First-principles data

Formula; System; Theory; Remark; Result
amorphous LaAlO3 network; reaction Al-O + H2O → Al-OH + H-O of one molecule with one Al-O bond, for one 1.71 Å Al–O bond chosen for a low-energy transition state, attacked Al bonded to 4 O, leaving O bonded to 1 Al and 2 La at 128° and 130° to that bond; PBE0-D3(BJ) on r2SCAN+rVV10 geometries; a learned potential made the glass; "calculated band gap at Γ of the host cell before the molecule is added 5.87 eV; calculated supercell band gap at Γ with the unreacted molecule nearby 5.74 eV"
amorphous SnO2 network; reaction Sn-O + H2 → Sn-H + H-O of one molecule with one Sn-O bond, scission of a representative 2.03 Å bond, with 6 O around the attacked tin and 3 Sn around the leaving oxygen, whose other bonds lie 107° and 127° from it; PBE0-D3(BJ) on r2SCAN+rVV10 geometries; a learned potential made the glass; "calculated band gap at Γ of the host cell before the molecule is added 3.02 eV; calculated supercell band gap at Γ with the unreacted molecule nearby 3.13 eV"
amorphous TiO2; reaction Ti-O + HBr → Ti-Br + H-O of one molecule with one Ti-O bond, at one 1.77 Å bond picked as typical, with the attacked Ti bonded to 6 O, and the leaving O to 2 Ti at an angle of 155° to the bond; PBE0-D3(BJ) on r2SCAN+rVV10 geometries; a learned potential made the glass; calculated band gap at Γ of the host cell before the molecule is added 4.97 eV
amorphous InGaZnO4 network; reaction In-O + H2 → In-H + H-O of one molecule with one In-O bond, at a representative 2.26 Å In–O bond, with the attacked In coordinated by 6 O, and the leaving O by 2 Zn and 2 In at 90°, 99° and 132° to that bond; PBE0-D3(BJ) on r2SCAN+rVV10 geometries; "a learned potential made the glass; reducing the cations instead may be far more favourable"; "calculated zone-centre energy gap of the cell at the reaction's saddle point 3.44 eV; calculated HOMO–LUMO gap of the product cell at Γ 3.36 eV"
SiOₓ glass (x = 1.5, simulated as Si44O66); reaction Si-O + HCl → Si-Cl + H-O of one molecule with one Si-O bond, at one Si–O bond (1.66 Å) chosen for its low-lying transition state, where the attacked Si has 3 O and 1 Si neighbors and the leaving O has 2 Si neighbors and a bond angle of 121°; PBE0-D3(BJ) on r2SCAN+rVV10 geometries; the glass is a bond-switching model; "calculated band gap at Γ of the host cell before the molecule is added 4.65 eV; calculated supercell band gap at Γ with the unreacted molecule nearby 4.67 eV; calculated HOMO–LUMO gap of the product cell at Γ 4.55 eV"
amorphous SiBCN containing 8 atomic percent hydrogen (modeled as Si28B24N54C8H10); reaction B-N + CH3OH → B-OCH3 + H-N of one molecule with one B-N bond, reaction at one typical bond 1.44 Å long, with 2 N and 1 C around the attacked boron and 2 B and 1 Si around the outgoing nitrogen, whose remaining bonds lie 117° and 121° from the reacting bond; PBE0-D3(BJ) on r2SCAN+rVV10 geometries; "the glass is a bond-switching model; this glass's gap and easiest reactions may be those of defects"; "calculated band gap at Γ of the host cell before the molecule is added 3.94 eV; calculated supercell band gap at Γ with the unreacted molecule nearby 4.02 eV"
amorphous GeS2 network; reaction S-S + CH3OH → S-OCH3 + H-S of one molecule with one S-S bond, one selected 2.06 Å bond with a low TS, the attacked S bonded to 1 S and 1 Ge, the leaving S bonded to 1 S and 1 Ge at 93° to the bond; PBE0-D3(BJ) on r2SCAN+rVV10 geometries; a learned potential made the glass; "calculated band gap at Γ of the host cell before the molecule is added 3.00 eV; calculated supercell band gap at Γ with the unreacted molecule nearby 3.01 eV; calculated HOMO–LUMO gap of the product cell at Γ 3.07 eV"
amorphous Ga2O3 network; reaction Ga-O + H2 → Ga-H + H-O of one molecule with one Ga-O bond, scission of a representative 1.92 Å bond, with 5 O around the attacked gallium and 3 Ga around the leaving oxygen, whose other bonds lie 113° and 115° from it; PBE0-D3(BJ) on r2SCAN+rVV10 geometries; a learned potential made the glass; "calculated band gap at Γ of the host cell before the molecule is added 4.52 eV; calculated supercell band gap at Γ with the unreacted molecule nearby 4.60 eV"
amorphous GeSe2 network; reaction Ge-Se + HBr → Ge-Br + H-Se of one molecule with one Ge-Se bond, for one 2.44 Å Ge–Se bond selected for low product energy, attacked Ge coordinated by 2 Se, leaving Se by 2 Ge, Ge–Se–Ge angle 94°; PBE0-D3(BJ) on r2SCAN+rVV10 geometries; "a learned potential made the glass; leaves out any barrier to the bond's final parting"; calculated zone-centre energy gap of the cell at the reaction's saddle point 2.33 eV
borophosphosilicate glass (Si28B6P4O75, B:P:Si = 3:2:14); reaction Si-O + CH3OH → Si-OCH3 + H-O of one molecule with one Si-O bond, single typical site: bond length 1.62 Å, Si under attack with 4 O neighbors, departing O with 2 Si neighbors and a bond angle of 143°; PBE0-D3(BJ) on r2SCAN+rVV10 geometries; the glass is a bond-switching model; "calculated band gap at Γ of the host cell before the molecule is added 7.73 eV; calculated supercell band gap at Γ with the unreacted molecule nearby 7.15 eV; calculated zone-centre energy gap of the cell at the reaction's saddle point 7.78 eV; calculated HOMO–LUMO gap of the product cell at Γ 7.77 eV"
amorphous As2Se3; reaction As-As + HF → As-F + H-As of one molecule with one As-As bond, at one 2.55 Å bond picked for a low transition state, with the attacked As bonded to 2 Se and 1 As, and the leaving As to 2 Se and 1 As at angles of 101° and 103° to the bond; PBE0-D3(BJ) on r2SCAN+rVV10 geometries; "a learned potential made the glass; the highest of 3 saddles"; calculated zone-centre energy gap of the cell at the reaction's saddle point 2.41 eV
hydrogenated amorphous silicon, with 10% H (modelled as H12Si108); reaction Si-Si + HCl → Si-Cl + H-Si of one molecule with one Si-Si bond, at one 2.37 Å bond picked as typical, with the attacked Si bonded to 4 Si, and the leaving Si to 4 Si at angles of 90°, 96° and 116° to the bond; PBE0-D3(BJ) on r2SCAN+rVV10 geometries; "a learned potential made the glass; the molecule splits at another bond first"; calculated HOMO–LUMO gap of the product cell at Γ 2.25 eV
amorphous Al3O3N network; reaction Al-N + HCl → Al-Cl + H-N of one molecule with one Al-N bond, Al–N 1.84 Å, one bond taken as typical, target Al linked to 1 O and 3 N, outgoing N linked to 4 Al at 102°/107°/118° to the bond; PBE0-D3(BJ) on r2SCAN+rVV10 geometries; "a learned potential made the glass; the molecule falls apart with no barrier; the attacked bond doesn't fully break"; calculated HOMO–LUMO gap of the product cell at Γ 5.81 eV
amorphous La2Si2O7; reaction La-O + HCl → La-Cl + H-O of one molecule with one La-O bond, at one 2.51 Å bond picked as typical, with the attacked La bonded to 7 O, and the leaving O to 1 Si and 2 La at angles of 97° and 136° to the bond; PBE0-D3(BJ) on r2SCAN+rVV10 geometries; a learned potential made the glass; calculated band gap at Γ of the host cell before the molecule is added 6.96 eV
amorphous Ta2O5 network; reaction Ta-O + CH3OH → Ta-OCH3 + H-O of one molecule with one Ta-O bond, single typical site: bond length 1.84 Å, Ta under attack with 6 O neighbors, departing O with 2 Ta neighbors and a bond angle of 145°; PBE0-D3(BJ) on r2SCAN+rVV10 geometries; "a learned potential made the glass; the attacked bond doesn't fully break"; calculated HOMO–LUMO gap of the product cell at Γ 5.34 eV
amorphous WO3 network; reaction W-O + HBr → W-Br + H-O of one molecule with one W-O bond, at one 1.7 Å bond picked for a low transition state, with the attacked W bonded to 4 O, and the leaving O to 1 W; PBE0-D3(BJ) on r2SCAN+rVV10 geometries; "a learned potential made the glass; its cells are open ones, with large voids"; calculated band gap at Γ of the host cell before the molecule is added 4.42 eV
amorphous AlN network; reaction Al-N + CH3OH → Al-OCH3 + H-N of one molecule with one Al-N bond, breaking one 1.83 Å bond picked to give a low-energy product, where the target Al has 4 bonds to N and the outgoing N has 3 to Al, the breaking one meeting the others at 116° and 136°; PBE0-D3(BJ) on r2SCAN+rVV10 geometries; "a learned potential made the glass; the molecule falls apart with no barrier"; calculated HOMO–LUMO gap of the product cell at Γ 4.33 eV
amorphous SrTiO3 network; reaction Ti-O + NH3 → Ti-NH2 + H-O of one molecule with one Ti-O bond, at one 1.92 Å bond picked as typical, with the attacked Ti bonded to 5 O, and the leaving O to 3 Ti and 2 Sr at angles of 84°, 92°, 102° and 114° to the bond; PBE0-D3(BJ) on r2SCAN+rVV10 geometries; a learned potential made the glass; "calculated band gap at Γ of the host cell before the molecule is added 5.25 eV; calculated supercell band gap at Γ with the unreacted molecule nearby 5.30 eV"
amorphous In2O3 network; reaction In-O + NH3 → In-NH2 + H-O of one molecule with one In-O bond, single representative site, r(In–O) = 2.24 Å, 6 O on the attacked In, 4 In on the leaving O, angles to the bond 99°/100°/103°; PBE0-D3(BJ) on r2SCAN+rVV10 geometries; a learned potential made the glass; "calculated band gap at Γ of the host cell before the molecule is added 2.91 eV; calculated supercell band gap at Γ with the unreacted molecule nearby 2.55 eV"
amorphous HfSiO4 network; reaction Hf-O + H2S → Hf-SH + H-O of one molecule with one Hf-O bond, scission of a representative 2.06 Å bond, with 6 O around the attacked hafnium and 3 Hf around the leaving oxygen, whose other bonds lie 111° and 115° from it; PBE0-D3(BJ) on r2SCAN+rVV10 geometries; "a learned potential made the glass; the attacked bond doesn't fully break"; "calculated zone-centre energy gap of the cell at the reaction's saddle point 5.42 eV; calculated HOMO–LUMO gap of the product cell at Γ 5.31 eV"
BSG oxide with a 4:15 B-to-Si atomic ratio (simulation cell Si30B8O72); reaction B-O + H2 → B-H + H-O of one molecule with one B-O bond, one site chosen for a low-lying TS, bond length 1.37 Å, attacked B neighbors: 3 O, leaving O neighbors: 1 B + 1 Si, B–O–Si angle: 124°; r2SCAN+rVV10; the glass is a bond-switching model; "calculated band gap at Γ of the host cell before the molecule is added 6.20 eV; calculated supercell band gap at Γ with the unreacted molecule nearby 6.25 eV; calculated zone-centre energy gap of the cell at the reaction's saddle point 6.15 eV; calculated HOMO–LUMO gap of the product cell at Γ 6.12 eV"
amorphous GeSe network; reaction Ge-Se + HF → Ge-F + H-Se of one molecule with one Ge-Se bond, at one Ge–Se bond taken as typical, 2.4 Å long and at 96° to the leaving atom's other bond, attacked Ge coordinated to 2 Se and 2 Ge, leaving Se to 2 Ge; PBE0-D3(BJ) on r2SCAN+rVV10 geometries; a learned potential made the glass; "calculated band gap at Γ of the host cell before the molecule is added 1.97 eV; calculated supercell band gap at Γ with the unreacted molecule nearby 1.95 eV"
amorphous Hf2Si2O5N2 network; reaction Si-O + H2 → Si-H + H-O of one molecule with one Si-O bond, attack on Si bonded to 1 O and 3 N, cleaving one typical 1.63 Å bond to O that bridges 2 Si at 132°; PBE0-D3(BJ) on r2SCAN+rVV10 geometries; "a learned potential made the glass; the attacked bond doesn't fully break"; calculated HOMO–LUMO gap of the product cell at Γ 4.56 eV
OSG (SiCOH) with a Si-CH2-Si to Si-O-Si ratio of 1:3 (Si32C16O48H32 cell); reaction Si-C + CH3OH → Si-OCH3 + H-C of one molecule with one Si-C bond, single typical site: bond length 1.88 Å, Si under attack with 2 O and 2 C neighbors, departing C with 2 H and 2 Si neighbors and angles to the bond of 107°, 108° and 118°; PBE0-D3(BJ) on r2SCAN+rVV10 geometries; the glass is a bond-switching model; "calculated band gap at Γ of the host cell before the molecule is added 7.13 eV; calculated supercell band gap at Γ with the unreacted molecule nearby 7.02 eV; calculated zone-centre energy gap of the cell at the reaction's saddle point 6.87 eV; calculated HOMO–LUMO gap of the product cell at Γ 7.14 eV"
phosphosilicate glass with one P to eight Si (modelled as Si32P4O74); reaction P=O + H2 → P(H)-OH of one molecule with one P=O bond, at one 1.46 Å bond picked for a low transition state, with the attacked P bonded to 4 O, and the double bond's O to 1 P; PBE0-D3(BJ) on r2SCAN+rVV10 geometries; the glass is a bond-switching model; "calculated band gap at Γ of the host cell before the molecule is added 7.32 eV; calculated supercell band gap at Γ with the unreacted molecule nearby 7.36 eV; calculated HOMO–LUMO gap of the product cell at Γ 7.32 eV"
amorphous Zn2SiO4; reaction Zn-O + NH3 → Zn-NH2 + H-O of one molecule with one Zn-O bond, at one 2.01 Å bond picked for a low transition state and for a low product, with the attacked Zn bonded to 4 O, and the leaving O to 1 Si and 2 Zn at angles of 94° and 143° to the bond; r2SCAN+rVV10; a learned potential made the glass; "calculated band gap at Γ of the host cell before the molecule is added 2.67 eV; calculated supercell band gap at Γ with the unreacted molecule nearby 2.80 eV; calculated HOMO–LUMO gap of the product cell at Γ 2.73 eV"
amorphous SiCN:H with a hydrogen content of 21 at.% (simulation cell Si46N32C26H28); reaction Si-H + HBr → Si-Br + H2 of one molecule with one Si-H bond, at one 1.49 Å bond picked for a low transition state, with the attacked Si bonded to H at 1.49, N at 1.81, C at 1.94 and C at 2.13 Å, and the leaving H to 1 Si; r2SCAN+rVV10; "the glass is a bond-switching model; this glass's gap and easiest reactions may be those of defects; the highest of 2 saddles"; calculated zone-centre energy gap of the cell at the reaction's saddle point 0.85 eV
amorphous La2Hf2O7 network; reaction Hf-O + HF → Hf-F + H-O of one molecule with one Hf-O bond, one reaction site chosen for a low transition state: 2.03 Å bond, attacked Hf 6-fold coordinated by O, leaving O linked to 1 Hf and 3 La, making angles of 87°, 95° and 96° with the bond; PBE0-D3(BJ) on r2SCAN+rVV10 geometries; a learned potential made the glass; calculated band gap at Γ of the host cell before the molecule is added 6.05 eV
H-free a-SiO_xC_y with 9 at.% C (cell composition Si42C10O64); reaction Si-C + CH3OH → Si-OCH3 + H-C of one molecule with one Si-C bond, Si–C 1.92 Å, one bond taken as typical, target Si linked to 2 O and 2 C, outgoing C linked to 4 Si at 100°/110°/113° to the bond; PBE0-D3(BJ) on r2SCAN+rVV10 geometries; the glass is a bond-switching model; "calculated band gap at Γ of the host cell before the molecule is added 6.71 eV; calculated supercell band gap at Γ with the unreacted molecule nearby 5.94 eV; calculated zone-centre energy gap of the cell at the reaction's saddle point 6.27 eV; calculated HOMO–LUMO gap of the product cell at Γ 6.65 eV"